First-principles data

formula & space group & case & functional & result \\
\hline
BaCaGa₄O₈ & Imm2 & - & r2SCAN+rVV10 & bulk modulus B_0 96 GPa \\
CuGeO3 & P-1 & - & r2SCAN+U+rVV10 & shear modulus 84 GPa; Young's modulus E 219 GPa \\
CdSe₂O₅ & C2/c & - & G0W0 from r2SCAN (with r2SCAN's spin-orbit coupling added) & calculated lowest direct G₀W₀ quasiparticle gap including SOC 5.62 eV; smallest vertical gap minus band gap by single-shot GW including spin-orbit effects 0.19 eV \\
K₂HfSe₃ & Cmc2₁ & (100) surface plane & r2SCAN+rVV10 & surface energy per unit area 0.30 J/m² \\